* tetragonal Y5NiAu4 (space group P4/mmm, tetragonal), (101) surface, film thickness 13.8 Å: r²SCAN surface energy per unit area 1.20 J/m2
* hexagonal MnNi3 (space group P6_3/mmc, hexagonal), substitutional Co on the Mn site, 1-in-6 replacement: r²SCAN energy of substitution 0.55 eV
* LaYGa2 (space group P4/mmm): HSE N(E) within ~0.4 eV of E_F 0.394 states/eV per atom
* Ag3Sn4 (space group P-1), Au substituting for Ag (10-fold site), 1 in 15: LDA N(E) within ~0.4 eV of E_F 0.377 states/eV per atom
* SnPtS2Se2, neutral Sn vacancy in a sheet, 36-atom cell: GGA-PBEsol (remark: doubtful) IP 5.29 eV
* monoclinic RuCuAl6 (space group P2/m, monoclinic), neutral vacant Ru site, calculated in a cell of 32 atoms: GGA-PBEsol N(E) within ~0.4 eV of E_F 0.429 states/eV per atom
* orthorhombic ZnInNO (space group Pca2_1, orthorhombic), (100) surface, film thickness 5.9 Å: HISS calculated minimum vertical band gap 2.376 eV
* Ta3NbCo8 (space group P-4m2), neutral Ta vacancy (next to 12 Co and 4 Ta), 24-atom cell, from the pure elements: r²SCAN formation enthalpy 2.57 eV
* monoclinic YAuBi2 (space group C2/m, monoclinic), neutral vacant Bi site (12-fold site), relative to the pure elements, supercell of 32 atoms: GGA-PBEsol formation enthalpy 0.69 eV
* tetragonal ordered Ge0.6Si0.4 (space group I-4m2, tetragonal), neutral vacant Ge site (site 4 of 4), 30-site supercell, μ_Ge at the Ge-rich limit: LDA (remark: doubtful: it includes the strain energy of another functional's geometry) formation enthalpy 3.56 eV
* CuSe2, (10-10)-oriented film, approx. thickness 10 Å, Te instead of the outermost Se: N12 N(E) within ~0.2 eV of E_F 0.509 states/eV per atom
* tetragonal WRh (space group P4/mmm, tetragonal), (110) surface, film thickness 11.6 Å: r²SCAN surface energy per unit area 3.30 J/m2
* tetragonal TaRu3Si2 (space group P4/mmm, tetragonal), (101) surface, film thickness 11.1 Å: PET-OMat-S (machine-learned potential) surface energy per unit area 2.37 J/m2
* hexagonal RuO3 (space group P6_322, hexagonal), substitutional Cl on the O site, 1-in-18 replacement: r²SCAN N(E) within ~0.4 eV of E_F 0.490 states/eV per atom
* rhombohedral Ru3Ir3Co (space group R3m, rhombohedral): PET-OMat-S (machine-learned potential) ΔH_f 0.03 eV per atom
* tetragonal BeCu2Br4 (space group I-42m, tetragonal), substitutional Se on the Br site, 1-in-20 replacement: GGA-PBEsol total magnetization of the cell 0.914 μB, highest spin moment of any atom 0.163 μB
* rhombohedral Ba4Ag2Ga (space group R-3m, rhombohedral), substitutional Pb on the Ag site, 1-in-8 replacement: HSE N(E) within ~0.4 eV of E_F 0.680 states/eV per atom
* tetragonal Fe8Pt (space group I4/mmm, tetragonal): GGA-PBEsol cell volume per atom 11.7 Å3/atom
* RbH4VO2F4 (space group C2/c), neutral H vacancy (site 1 of 2), 24-atom cell: MS-PBEl calculated max. energy gap near E_F 2.578 eV, calculated energy gap between occupied and unoccupied states 0.506 eV
* rhombohedral V2WTa2C5 (space group R3m, rhombohedral), neutral vacant vanadium site (site 2 of 2), relative to the pure elements, supercell of 40 atoms: r2SCAN+rVV10 (remark: doubtful: the cells may differ in a second way, such as a distortion that only some of them made, so their differences needn't come from the stated change) formation enthalpy 4.44 eV
* orthorhombic PdSn5 (space group Fmmm, orthorhombic), substitutional Bi on the Sn site (site 1 of 3), 1-in-20 replacement: r²SCAN N(E) within ~0.4 eV of E_F 0.427 states/eV per atom
* Ta2Ni2GeSi (space group Pmc21), As substituting for Si, 1 in 4: PET-OMat-S (machine-learned potential) energy of substitution 0.71 eV
* orthorhombic Sc2Cu2Sn (space group Cmmm, orthorhombic), (110) surface, film thickness 11.9 Å: rMS-RPBEl N(E) within ~0.2 eV of E_F 0.717 states/eV per atom
* tetragonal SrPd2As4 (space group I4/mmm, tetragonal): r²SCAN ΔH_f -0.50 eV per atom